First-principles data

We ran r2SCAN ΔSCF on r2SCAN+rVV10 geometries on an N atom (bonded to 2 C and Hf, and to W of the surface; one of 3 alike) of intact adsorbed Hf(NEtMe)4 on bare W(110) (coverage 0.67 per nm²) (remark: not checked against measurements) and found that its core-level N 1s binding-energy shift (relative to N bonded to 2 C and Hf in gaseous Hf(NEtMe)4, after adding the adsorbate-free surface's work function) is 0.80 eV, its initial-state part of the N 1s shift (relative to N bonded to 2 C and Hf in gaseous Hf(NEtMe)4, after adding the adsorbate-free surface's work function) is 2.86 eV and its final-state (screening) part of the N 1s shift (relative to N bonded to 2 C and Hf in gaseous Hf(NEtMe)4, after adding the adsorbate-free surface's work function) is -2.06 eV.
When an N atom (bonded to 2 C and Hf, and to Zr of the surface; one of 2 alike) of intact adsorbed Hf(NMe2)4 on OH-terminated m-ZrO<sub>2</sub>(-111) (4.5 bridging OH nm⁻²) (0.75 nm⁻² coverage) is calculated with HSE06 ΔSCF on r2SCAN+rVV10 geometries (remark: not checked against measurements; a bond of the surface opens), the core-level shift (CLS) of N 1s referenced to the N atom with 2 C and one Hf as nearest neighbors in an isolated Hf(NMe2)4 molecule is -0.52 eV.
We ran r2SCAN ΔSCF on an Al-site vacancy next to a Zr atom occupying an Al lattice site in wurtzite AlN [P6<sub>3</sub>mc] (charge -2, atom: N with 3 Al at 1.78 to 1.80 Å, 2.1 Å from the defect) (remark: such values missed their lab check) and found that its N 1s core-level shift relative to the perfect crystal is -2.66 eV, its initial-state term of ΔE<sub>B</sub>(N 1s) (defective minus perfect crystal) is -2.57 eV and its screening contribution to the N 1s binding-energy shift with respect to the pristine crystal is -0.09 eV.